Simulation summary

* V2Ga in I4/mmm, no. 139: HSE06 elastic Debye temperature θ_D 533.5 K
* Al2NP in Pmc2_1, no. 26: SevenNet-l3i5+D3(BJ) (machine-learned potential) elastic Debye temperature θ_D 525.8 K